DFT results

amorphous HfO2 with 6.7 OH per nm², reaction O-H* + HfCl4 → O-HfCl3* + HCl at a full inhibitor layer of iodoethane (bound by EtI → C2H5* + I*; 1.7 per nm²), 1.19 nm² cell, gas at 10 Pa / transition-state theory on ωB97M-V//r2SCAN+rVV10 (remark: not checked against measurements; one patch of a glass that a learned potential made; with estimated vibrations) / base-10 logarithm of the per-site net rate in s⁻¹ at 150 °C, assuming no competing reactions -2.3 / base-10 logarithm of the per-site net rate in s⁻¹ at 250 °C, assuming no competing reactions 0.6 / base-10 logarithm of the per-site net rate in s⁻¹ at 350 °C, assuming no competing reactions 2.6
Nb adatom on free-standing 1H-WSe₂ monolayer with a W monovacancy / r2SCAN+rVV10 (remark: this method missed its lab check) / E_sheet + E_free atom − E_sheet+atom at the most stable site 13.21 eV / energy at the top of the pass-through barrier, relative to the atom far from the sheet -5.36 eV / lowest-energy-site energy with respect to bulk niobium -6.44 eV / energy relative to bulk Nb at the transition state for passing through 1.40 eV / lowest-energy-site energy with respect to an adatom on the pristine monolayer -11.51 eV / energy of the penetration transition state referenced to the adatom on the pristine sheet -3.67 eV
Hf₀.₅Zr₀.₅O₂:Sr (Pca2₁, 3.12% cation-site substitution, 1.56% of O sites vacant for charge balance), coherently strained (001) film, 0% biaxial, disorder represented by one Zr₁₆Hf₁₅SrO₆₃ quasirandom cell, single ferroelectric domain, 1-axis long, 3-axis parallel to the fluorite-referenced polarization / r2SCAN+rVV10 / clamped-ion piezoelectric constant e33 0.59 C/m² / internal-relaxation part of the piezoelectric stress coefficient e33 -2.08 C/m² / clamped-ion elastic modulus C33 426 GPa
LaCu2Si2 (I4/mmm), r2SCAN structure / LAK / resistivity–mean free path product for transport along a, constant-λ approximation 16.5 ×10⁻¹⁶ Ω m² / ρλ along the c axis at constant λ 13.9 ×10⁻¹⁶ Ω m² / ρ×λ figure of merit (constant mean free path, from the isotropic average of the conductivity tensor) 15.5 ×10⁻¹⁶ Ω m²
monoclinic Al₄Li₉ (C2/m, no. 12), relaxed using the r2SCAN functional, b the shortest axis and a the longest / LAK + Boltzmann transport with a constant mean free path (remark: the same calculation in r2SCAN missed its lab check) / Hall carrier density at 295 K from the absolute value of the average Hall coefficient 7.04 ×10²² cm⁻³ / Hall mobility per nanometre of carrier mean free path (T = 295 K) 0.411 cm2/V·s
Hf₀.₅Zr₀.₅O₂:Be (Pca2₁, 6.25% cation-site substitution, 3.12% of O sites vacant for charge balance), stress-free, one Hf₁₅Zr₁₅Be₂O₆₂ SQS, monodomain, 1 = long axis, 3 = polarization direction with fluorite as the nonpolar reference / LDA (remark: not checked against measurements) / elastic tensor component C11 348 GPa / elastic tensor component C22 384 GPa / elastic tensor component C33 401 GPa / elastic tensor component C23 139 GPa / elastic tensor component C13 123 GPa / elastic tensor component C12 142 GPa
a-In-Ga-O (cation ratio In:Ga = 1:1), O atom (neighbours Ga at 1.82 Å (which has 4 O), In at 2.03 Å (6 O), In at 2.16 Å (6 O)), melt-quench model no. 4, without defects / r2SCAN (remark: not checked against measurements; a learned potential made the glass) / initial-state chemical shift of the O 1s binding energy from its mean in the defect-free film -0.16 eV
w-AlN:B with B at 4.17% of cation sites, (0001) film, equibiaxial strain -1%, one SQS realization, cell contents Al₄₆B₂N₄₈ / r2SCAN (remark: the same calculation in r2SCAN+rVV10 missed its lab check) / ε_∞,⊥ 4.19 / ε_∞,∥ 4.40